Calculated properties

PuCuCsS<sub>3</sub> (space group Cmcm) by r²SCAN+rVV10 -> mean electron mass 7.60 electron masses
Ca3Co3N5 (space group P-1) by DFT-r2SCAN -> elastic constant (C24) -6.0 GPa, elastic constant (C25) -5.2 GPa, elastic constant (C26) 7.5 GPa, elastic constant (C34) 8.6 GPa, elastic constant (C35) -25.4 GPa, elastic constant (C36) 5.2 GPa